First-principles data

With MACE-MPA-0 (machine-learned potential), we obtain for Ti₁₀Mn₈FeCu (space group I4/mmm) a Hill shear modulus of 65.13 GPa, an isotropic Young's modulus in the Voigt–Reuss–Hill (VRH) scheme of 172.2 GPa, an elastic stiffness coefficient c11 of 248.5 GPa, an elastic stiffness coefficient c12 of 141.4 GPa, an elastic stiffness coefficient c13 of 102.0 GPa and an elastic stiffness coefficient c33 of 264.5 GPa.
With PET-OMat-S (machine-learned potential), we obtain for InAuS (space group R3̄m) a Hill shear modulus of 5.48 GPa, an isotropic Young's modulus in the Voigt–Reuss–Hill (VRH) scheme of 15.44 GPa, an elastic stiffness coefficient c11 of 27.51 GPa, an elastic stiffness coefficient c12 of 21.89 GPa, an elastic stiffness coefficient c13 of 23.41 GPa and an elastic stiffness coefficient c33 of 92.56 GPa.
Calculations on SrYMg₄Pd₂ (space group Amm2) with MACE-MPA-0 (machine-learned potential) yield a Hill shear modulus of 23.05 GPa, an isotropic Young's modulus in the Voigt–Reuss–Hill (VRH) scheme of 59.85 GPa, a Poisson's ratio (Voigt–Reuss–Hill average) of 0.298, a longitudinal wave velocity of the polycrystalline aggregate of 4.332 km s⁻¹, a polycrystalline transverse sound velocity of 2.323 km s⁻¹ and a Debye characteristic temperature from elastic data of 269.1 K.
With MACE-MPA-0+D3(BJ) (machine-learned potential), we obtain for Mg₄Zn₃O₇ (space group R3m) a Hill shear modulus of 90.22 GPa, an isotropic Young's modulus in the Voigt–Reuss–Hill (VRH) scheme of 229.9 GPa, an E_rel (reference: R3̄m ordering, 14% unlike pairs) of -0.552 meV/atom, a Poisson's ratio (Voigt–Reuss–Hill average) of 0.274, a longitudinal wave velocity of the polycrystalline aggregate of 7.610 km s⁻¹ and a polycrystalline transverse sound velocity of 4.245 km s⁻¹.
With PET-OMAD-S+D3(BJ) (machine-learned potential), we obtain for BeZn₃Te₄ (space group I4̄2m) a Hill shear modulus of 27.99 GPa, an isotropic Young's modulus in the Voigt–Reuss–Hill (VRH) scheme of 72.09 GPa, an elastic stiffness coefficient c11 of 81.11 GPa, an elastic stiffness coefficient c12 of 44.59 GPa, an elastic stiffness coefficient c13 of 44.67 GPa and an elastic stiffness coefficient c33 of 79.48 GPa.
With SG4, we obtain for YBO₂Se (space group Cmc2₁) a Hill shear modulus of 18.47 GPa, an isotropic Young's modulus in the Voigt–Reuss–Hill (VRH) scheme of 49.88 GPa, a Poisson's ratio (Voigt–Reuss–Hill average) of 0.350, a longitudinal wave velocity of the polycrystalline aggregate of 4.679 km s⁻¹ and a polycrystalline transverse sound velocity of 2.246 km s⁻¹.
Calculations on Nb₃Si₂ (space group P4/mbm) with PET-OMat-S (machine-learned potential) yield a Hill shear modulus of 93.50 GPa, an isotropic Young's modulus in the Voigt–Reuss–Hill (VRH) scheme of 240.5 GPa, an elastic stiffness coefficient c11 of 298.4 GPa, an elastic stiffness coefficient c12 of 161.7 GPa, an elastic stiffness coefficient c13 of 120.3 GPa and an elastic stiffness coefficient c33 of 290.2 GPa.
Calculations on LaTa₂Sn₂ (space group I4/mmm) with PET-OMAD-S (machine-learned potential) yield a Hill shear modulus of 42.08 GPa, an isotropic Young's modulus in the Voigt–Reuss–Hill (VRH) scheme of 111.9 GPa, an elastic stiffness coefficient c11 of 129.7 GPa, an elastic stiffness coefficient c12 of 113.3 GPa, an elastic stiffness coefficient c13 of 71.70 GPa and an elastic stiffness coefficient c33 of 214.7 GPa.
With PET-OMat-S (machine-learned potential), we obtain for Ni₅AuIn₉ (space group P31m) a Hill shear modulus of 38.84 GPa, an isotropic Young's modulus in the Voigt–Reuss–Hill (VRH) scheme of 101.4 GPa, an elastic stiffness coefficient c11 of 127.5 GPa, an elastic stiffness coefficient c12 of 64.49 GPa, an elastic stiffness coefficient c13 of 57.59 GPa and an elastic stiffness coefficient c33 of 173.8 GPa.
With SevenNet-0 (machine-learned potential), we obtain for V₄Ir₄Zn₃Cu (space group I4mm) a Hill shear modulus of 42.20 GPa, an isotropic Young's modulus in the Voigt–Reuss–Hill (VRH) scheme of 118.1 GPa, an elastic stiffness coefficient c11 of 280.6 GPa, an elastic stiffness coefficient c12 of 92.92 GPa, an elastic stiffness coefficient c13 of 214.5 GPa and an elastic stiffness coefficient c33 of 324.2 GPa.
With EAM (force field), we obtain for TaNiCu₂ (space group Pmmn) a Hill shear modulus of 60.40 GPa, an isotropic Young's modulus in the Voigt–Reuss–Hill (VRH) scheme of 160.5 GPa, a Poisson's ratio (Voigt–Reuss–Hill average) of 0.328, a longitudinal wave velocity of the polycrystalline aggregate of 4.404 km s⁻¹, a polycrystalline transverse sound velocity of 2.226 km s⁻¹ and a Debye characteristic temperature from elastic data of 320.2 K.
With PET-OMat-S (machine-learned potential), we obtain for Ca4Se3 (space group R-3m) a Hill shear modulus of 21.16 GPa, an isotropic Young's modulus in the Voigt–Reuss–Hill (VRH) scheme of 52.57 GPa, a Poisson's ratio (Voigt–Reuss–Hill average) of 0.242, a longitudinal wave velocity of the polycrystalline aggregate of 4.406 km s⁻¹, a polycrystalline transverse sound velocity of 2.570 km s⁻¹ and a Debye characteristic temperature from elastic data of 275.0 K.
With DFT-PBEsol, we obtain for NaLaHf₂O₆ (space group R3) a Hill shear modulus of 70.21 GPa, an isotropic Young's modulus in the Voigt–Reuss–Hill (VRH) scheme of 182.4 GPa, an elastic stiffness coefficient c12 of 122.7 GPa, an elastic stiffness coefficient c13 of 94.24 GPa and an elastic stiffness coefficient c33 of 195.3 GPa.
Calculations on Rb2TlBr3 (space group Immm) with DFT-r2SCAN yield a Hill shear modulus of 6.90 GPa, an isotropic Young's modulus in the Voigt–Reuss–Hill (VRH) scheme of 18.07 GPa, a Poisson's ratio (Voigt–Reuss–Hill average) of 0.309, a longitudinal wave velocity of the polycrystalline aggregate of 2.424 km s⁻¹ and a polycrystalline transverse sound velocity of 1.274 km s⁻¹.
With PET-OMat-S (machine-learned potential), we obtain for Pd₄Co₄Si₃Ge (space group Pm) a Hill shear modulus of 53.61 GPa, an isotropic Young's modulus in the Voigt–Reuss–Hill (VRH) scheme of 145.8 GPa, a Poisson's ratio (Voigt–Reuss–Hill average) of 0.360, a longitudinal wave velocity of the polycrystalline aggregate of 5.271 km s⁻¹, a polycrystalline transverse sound velocity of 2.466 km s⁻¹ and a Debye characteristic temperature from elastic data of 352.9 K.
Calculations on Ba₂TlNbO₆ (space group Fm3̄m) with MACE-MPA-0 (machine-learned potential) yield a Hill shear modulus of 52.57 GPa, an isotropic Young's modulus in the Voigt–Reuss–Hill (VRH) scheme of 137.1 GPa, a total energy with respect to the I4/m structure of 7.18 meV/atom, a Poisson's ratio (Voigt–Reuss–Hill average) of 0.303, a longitudinal wave velocity of the polycrystalline aggregate of 5.141 km s⁻¹ and a polycrystalline transverse sound velocity of 2.731 km s⁻¹.